Calculated properties

Formula & Space group & Method & Polycrystalline longitudinal elastic wave velocity v$_l$ [km s⁻¹] & Polycrystalline shear wave velocity [km s⁻¹] & Elastic-constant Debye temperature T$_D$ [K] \\
\hline
LiHfIrPb & F-43m & PET-OMat-S (machine-learned potential) & 3.893 & 2.049 & 262.4 \\
MoAlO$_4$ & Cmmm & PBEsol & 9.021 & 5.128 & 792.0 \\
Al$_5$InSbAs$_5$ & Cm & PBEsol & 4.969 & 2.751 & 310.6 \\
TaMoNiAl & F$\bar{4}$3m & EAM (force field) & 4.084 & 1.792 & 240.7 \\